{"compound": "(100)-oriented HfTiN surface", "space_group": "Cmmm, orthorhombic", "system": "film 10.4 angstroms in thickness", "method": "DFT (PBEsol)", "surface energy [J/m²]": 2.31}
{"compound": "(100)-oriented NbNO surface", "space_group": "I41md, tetragonal", "system": "film 7.8 angstroms in thickness", "method": "HSE06@PBE", "ionization energy [eV]": 7.17}
{"compound": "SiGeN2O", "space_group": "Cc, monoclinic", "method": "DFT (r2SCAN)", "remark": "doubtful", "hole mass (harmonic mean over directions) [m_e]": 5.032}
{"compound": "Li4BaNaSi2", "space_group": "Pmm2, orthorhombic", "system": "Ga(Li) center (site 2 of 2), 25% Ga-doped", "method": "DFT (r2SCAN)", "density of states within about 0.4 eV of the Fermi level [states/eV per atom]": 0.248}